First-principles data

- Al6Ge5 in R-3c, No. 167, Ga_Ge (6-fold site), 1 out of 30: HSE06 hybrid DFT (remark: doubtful) substitution energy 0.51 eV
- Pt8Fe in I4/mmm, No. 139: MACE-MPA-0 (machine-learned potential) bulk modulus 253 GPa
- ZnAgScY(110) surface in F-43m, No. 216, 7.3-Å-thick slab: r2SCAN meta-GGA mean distance to the nearest neighbour 2.924 Å, distance between the film's outermost nuclei 5.215 Å, shortest distance between two atoms 2.858 Å
- SnPdAuAg in F-43m, No. 216: rev-vdW-DF2 (remark: doubtful: it includes the strain energy of another functional's geometry) formation energy -0.22 eV per atom
- VY6O12 in R-3, No. 148, neutral v_Y, supercell of 38 atoms: DFT (PBEsol) density of states within about 0.4 eV of the Fermi level 0.394 states/eV per atom, spin polarisation near the Fermi level -37.09 %, net spin moment of the cell 4.999 μB, largest spin moment on one atom 0.600 μB
- rocksalt titanium nitride, Ce_Ti, 1 out of 16: DFT (PBEsol) (remark: doubtful) substitution energy 2.83 eV
- Al3ZnRu2(101) surface in P4/mmm, No. 123, 11.7-Å-thick slab: HSE06 hybrid DFT work function 3.78 eV
- Ga4Se3Te3 in Cm, No. 8: HSE06 hybrid DFT lattice constant a 13.35 Å, lattice constant b 4.085 Å, lattice constant c 11.86 Å, density 5.096 g/cm³, mean distance to the nearest neighbour 2.451 Å, β of the conventional cell 115.2 °